Computed values

1. tetragonal Ga₄AgCu₃Ca₂ [P-4m2]: r2SCAN plasma frequency ωp 6.40 eV, RMS Fermi velocity 8.06 ×10⁵ m/s, ρ0λ product 9.97 ×10⁻¹⁶ Ω m², lowest plasma frequency ωp 5.66 eV, highest plasma frequency ωp in any direction 6.74 eV, ρ × λ (best axis) 8.75 ×10⁻¹⁶ Ω m²
2. orthorhombic AlCu₂BaSe₄ [I222]: r2SCAN+rVV10 plasma frequency ωp 1.70 eV, RMS Fermi velocity 2.32 ×10⁵ m/s, ρ0λ product 43.7 ×10⁻¹⁶ Ω m², lowest plasma frequency ωp 1.51 eV, highest plasma frequency ωp in any direction 1.89 eV, ρ × λ (best axis) 38.6 ×10⁻¹⁶ Ω m²
3. rhombohedral ZrBr [R-3m]: r2SCAN+rVV10 plasma frequency ωp 0.52 eV, RMS Fermi velocity 1.34 ×10⁵ m/s, ρ0λ product 309 ×10⁻¹⁶ Ω m², lowest plasma frequency ωp 0.08 eV, highest plasma frequency ωp in any direction 0.63 eV, ρ × λ (best axis) 211 ×10⁻¹⁶ Ω m²
4. tetragonal Rh₁₅La₅B₄ [P4/mmm]: r2SCAN plasma frequency ωp 3.21 eV, RMS Fermi velocity 2.87 ×10⁵ m/s, ρ0λ product 15.7 ×10⁻¹⁶ Ω m², lowest plasma frequency ωp 2.44 eV, highest plasma frequency ωp in any direction 3.53 eV, ρ × λ (best axis) 12.7 ×10⁻¹⁶ Ω m²
5. tetragonal Ni₂La₂Sr [P4/mbm]: r2SCAN plasma frequency ωp 2.67 eV, RMS Fermi velocity 2.76 ×10⁵ m/s, ρ0λ product 21.1 ×10⁻¹⁶ Ω m², lowest plasma frequency ωp 2.59 eV, highest plasma frequency ωp in any direction 2.82 eV, ρ × λ (best axis) 18.8 ×10⁻¹⁶ Ω m²
6. tetragonal AgRh₂Si [P4/mmm]: r2SCAN plasma frequency ωp 5.54 eV, RMS Fermi velocity 5.95 ×10⁵ m/s, ρ0λ product 10.8 ×10⁻¹⁶ Ω m², lowest plasma frequency ωp 4.51 eV, highest plasma frequency ωp in any direction 5.99 eV, ρ × λ (best axis) 9.25 ×10⁻¹⁶ Ω m²
7. orthorhombic ZnRh₃Sr₄ [Pmm2]: r2SCAN plasma frequency ωp 2.40 eV, RMS Fermi velocity 3.57 ×10⁵ m/s, ρ0λ product 32.2 ×10⁻¹⁶ Ω m², lowest plasma frequency ωp 1.27 eV, highest plasma frequency ωp in any direction 3.25 eV, ρ × λ (best axis) 18.9 ×10⁻¹⁶ Ω m²
8. Nb2WMn [P4/mmm]: r2SCAN plasma frequency ωp 5.43 eV, RMS Fermi velocity 5.63 ×10⁵ m/s, ρ0λ product 10.2 ×10⁻¹⁶ Ω m², lowest plasma frequency ωp 5.08 eV, highest plasma frequency ωp in any direction 6.07 eV, ρ × λ (best axis) 8.38 ×10⁻¹⁶ Ω m²
9. tetragonal Sn₃Ga₄InBa₂ [P-4m2]: r2SCAN plasma frequency ωp 4.68 eV, RMS Fermi velocity 9.20 ×10⁵ m/s, ρ0λ product 23.3 ×10⁻¹⁶ Ω m², lowest plasma frequency ωp 1.04 eV, highest plasma frequency ωp in any direction 5.68 eV, ρ × λ (best axis) 16.1 ×10⁻¹⁶ Ω m²
10. Ca2Ag6Al3 [R-3c]: r2SCAN plasma frequency ωp 3.41 eV, RMS Fermi velocity 5.01 ×10⁵ m/s, ρ0λ product 22.9 ×10⁻¹⁶ Ω m², lowest plasma frequency ωp 3.36 eV, highest plasma frequency ωp in any direction 3.52 eV, ρ × λ (best axis) 21.5 ×10⁻¹⁶ Ω m²
11. rhombohedral NiTeS₂ [R-3m]: r2SCAN plasma frequency ωp 3.63 eV, RMS Fermi velocity 4.66 ×10⁵ m/s, ρ0λ product 18.9 ×10⁻¹⁶ Ω m², lowest plasma frequency ωp 3.17 eV, highest plasma frequency ωp in any direction 3.85 eV, ρ × λ (best axis) 17.7 ×10⁻¹⁶ Ω m²
12. orthorhombic CoY₃C₄ [Immm]: r2SCAN plasma frequency ωp 2.15 eV, RMS Fermi velocity 2.72 ×10⁵ m/s, ρ0λ product 30.7 ×10⁻¹⁶ Ω m², lowest plasma frequency ωp 1.23 eV, highest plasma frequency ωp in any direction 2.52 eV, ρ × λ (best axis) 22.9 ×10⁻¹⁶ Ω m²
13. cubic In₁₂PtY₄ [Im-3m]: r2SCAN plasma frequency ωp 3.03 eV, RMS Fermi velocity 6.02 ×10⁵ m/s, ρ0λ product 35.0 ×10⁻¹⁶ Ω m²
14. orthorhombic Sn₂Ir₂RhMgY₃ [Amm2]: r2SCAN plasma frequency ωp 3.13 eV, RMS Fermi velocity 4.05 ×10⁵ m/s, ρ0λ product 21.9 ×10⁻¹⁶ Ω m², lowest plasma frequency ωp 1.93 eV, highest plasma frequency ωp in any direction 4.49 eV, ρ × λ (best axis) 10.9 ×10⁻¹⁶ Ω m²
15. hexagonal MoGe₂ [P6₂22]: r2SCAN plasma frequency ωp 0.48 eV, RMS Fermi velocity 1.67 ×10⁵ m/s, ρ0λ product 396 ×10⁻¹⁶ Ω m², lowest plasma frequency ωp 0.40 eV, highest plasma frequency ωp in any direction 0.51 eV, ρ × λ (best axis) 356 ×10⁻¹⁶ Ω m²
16. hexagonal ordered Ba₀.₅Sr₀.₅ [P6₃/mmc]: r2SCAN plasma frequency ωp 1.66 eV, RMS Fermi velocity 2.96 ×10⁵ m/s, ρ0λ product 54.9 ×10⁻¹⁶ Ω m², lowest plasma frequency ωp 0.45 eV, highest plasma frequency ωp in any direction 2.00 eV, ρ × λ (best axis) 37.7 ×10⁻¹⁶ Ω m²
17. Ba2CaMg16 [R3m]: r2SCAN plasma frequency ωp 3.24 eV, RMS Fermi velocity 4.57 ×10⁵ m/s, ρ0λ product 22.9 ×10⁻¹⁶ Ω m², lowest plasma frequency ωp 3.05 eV, highest plasma frequency ωp in any direction 3.60 eV, ρ × λ (best axis) 19.1 ×10⁻¹⁶ Ω m²
18. tetragonal CuMn₂Sb₃ [P-4m2]: r2SCAN plasma frequency ωp 4.83 eV, RMS Fermi velocity 5.92 ×10⁵ m/s, ρ0λ product 13.4 ×10⁻¹⁶ Ω m², lowest plasma frequency ωp 3.59 eV, highest plasma frequency ωp in any direction 5.34 eV, ρ × λ (best axis) 11.4 ×10⁻¹⁶ Ω m²
19. tetragonal Al₄Pt₃MnY₂ [P-4m2]: r2SCAN plasma frequency ωp 3.02 eV, RMS Fermi velocity 3.51 ×10⁵ m/s, ρ0λ product 20.3 ×10⁻¹⁶ Ω m², lowest plasma frequency ωp 1.88 eV, highest plasma frequency ωp in any direction 3.46 eV, ρ × λ (best axis) 15.8 ×10⁻¹⁶ Ω m²
20. tetragonal ZnCuBaGe₂ [I-4m2]: r2SCAN plasma frequency ωp 4.49 eV, RMS Fermi velocity 7.16 ×10⁵ m/s, ρ0λ product 18.1 ×10⁻¹⁶ Ω m², lowest plasma frequency ωp 3.98 eV, highest plasma frequency ωp in any direction 4.73 eV, ρ × λ (best axis) 16.9 ×10⁻¹⁶ Ω m²
21. LaY2Sb3 [P-3m1]: r2SCAN+rVV10 plasma frequency ωp 1.83 eV, RMS Fermi velocity 6.11 ×10⁵ m/s, ρ0λ product 91.3 ×10⁻¹⁶ Ω m², lowest plasma frequency ωp 1.82 eV, highest plasma frequency ωp in any direction 1.84 eV, ρ × λ (best axis) 90.9 ×10⁻¹⁶ Ω m²
22. tetragonal InRh₂Hf₂ [P4/mbm]: r2SCAN plasma frequency ωp 3.91 eV, RMS Fermi velocity 4.46 ×10⁵ m/s, ρ0λ product 15.3 ×10⁻¹⁶ Ω m², lowest plasma frequency ωp 3.85 eV, highest plasma frequency ωp in any direction 4.02 eV, ρ × λ (best axis) 14.9 ×10⁻¹⁶ Ω m²
23. orthorhombic PdY₂Ge₃ [Fmmm]: r2SCAN plasma frequency ωp 3.23 eV, RMS Fermi velocity 4.31 ×10⁵ m/s, ρ0λ product 21.6 ×10⁻¹⁶ Ω m², lowest plasma frequency ωp 2.82 eV, highest plasma frequency ωp in any direction 3.57 eV, ρ × λ (best axis) 18.1 ×10⁻¹⁶ Ω m²
24. Ti4Rh7Si6 [Im-3m]: r2SCAN plasma frequency ωp 1.91 eV, RMS Fermi velocity 2.44 ×10⁵ m/s, ρ0λ product 34.4 ×10⁻¹⁶ Ω m²
25. monoclinic Sr₃Ge₄Si₂ [C2/m]: r2SCAN plasma frequency ωp 3.69 eV, RMS Fermi velocity 6.26 ×10⁵ m/s, ρ0λ product 23.6 ×10⁻¹⁶ Ω m², lowest plasma frequency ωp 2.84 eV, highest plasma frequency ωp in any direction 4.52 eV, ρ × λ (best axis) 16.1 ×10⁻¹⁶ Ω m²
26. Y3Au4Al2 [C2/m]: r2SCAN plasma frequency ωp 3.95 eV, RMS Fermi velocity 5.36 ×10⁵ m/s, ρ0λ product 17.9 ×10⁻¹⁶ Ω m², lowest plasma frequency ωp 3.03 eV, highest plasma frequency ωp in any direction 4.56 eV, ρ × λ (best axis) 14.3 ×10⁻¹⁶ Ω m²
27. MnIr3 [Pmm2]: r2SCAN plasma frequency ωp 4.60 eV, RMS Fermi velocity 4.21 ×10⁵ m/s, ρ0λ product 10.9 ×10⁻¹⁶ Ω m², lowest plasma frequency ωp 3.50 eV, highest plasma frequency ωp in any direction 5.94 eV, ρ × λ (best axis) 7.18 ×10⁻¹⁶ Ω m²
28. tetragonal AuTa₂ [I4/mmm]: r2SCAN plasma frequency ωp 6.15 eV, RMS Fermi velocity 6.94 ×10⁵ m/s, ρ0λ product 9.50 ×10⁻¹⁶ Ω m², lowest plasma frequency ωp 5.34 eV, highest plasma frequency ωp in any direction 6.51 eV, ρ × λ (best axis) 8.03 ×10⁻¹⁶ Ω m²
29. cubic In₄Ir₄Sr₃ [I-43m]: r2SCAN plasma frequency ωp 2.37 eV, RMS Fermi velocity 2.83 ×10⁵ m/s, ρ0λ product 27.2 ×10⁻¹⁶ Ω m²
30. η2-CuAl [C2/m]: r2SCAN plasma frequency ωp 6.70 eV, RMS Fermi velocity 11.0 ×10⁵ m/s, ρ0λ product 12.4 ×10⁻¹⁶ Ω m², lowest plasma frequency ωp 5.77 eV, highest plasma frequency ωp in any direction 7.14 eV, ρ × λ (best axis) 11.0 ×10⁻¹⁶ Ω m²
31. cubic Nb₂TaHf [Fm-3m]: r2SCAN plasma frequency ωp 7.53 eV, RMS Fermi velocity 4.88 ×10⁵ m/s, ρ0λ product 4.61 ×10⁻¹⁶ Ω m²
32. orthorhombic Ga₉Ni₂Ca₃ [Immm]: r2SCAN plasma frequency ωp 3.64 eV, RMS Fermi velocity 5.10 ×10⁵ m/s, ρ0λ product 20.4 ×10⁻¹⁶ Ω m², lowest plasma frequency ωp 3.24 eV, highest plasma frequency ωp in any direction 4.14 eV, ρ × λ (best axis) 16.7 ×10⁻¹⁶ Ω m²